Computed values

adsorbed SiH4 on Si-terminated CoSi2(111) by rev-vdW-DF2 (remark: an adsorbed state has a lower form, perhaps behind a barrier) => length of the Si–H bond in the adsorbed state 1.49 Å